Ta4ZnPd5 (space group Cmmm) by r2SCAN meta-GGA -> theoretical density 13.87 g/cm³, average nearest-neighbour interatomic distance 2.786 Å, lattice parameter along the a axis 3.987 Å, lattice constant b 19.89 Å, lattice parameter c 3.991 Å, average distance from the Zn site to its 12 nearest neighbors 2.829 Å